DFT results

Within PBEsol, VNi (P4/mmm) (-1% uniaxial strain along [001]) is found to have a computed bandgap energy of 0.00 eV.
ordered PbZnS<sub>1.75</sub>Se<sub>0.25</sub> (P3m1) was studied in HSE06 (remark: doubtful: so small a gap may close between the k-points), where its computed bandgap energy equals 0.04 eV.
Within PBEsol, Cs<sub>2</sub>TlAlCl<sub>6</sub> (Fm-3m) (+1.5% (111) biaxial strain) is found to have a computed bandgap energy of 3.60 eV.
Within mBEEF, SnIn2GeP4 (Fmm2) (+1.5% biaxial strain in the (001) plane) is found to have a computed bandgap energy of 0.00 eV.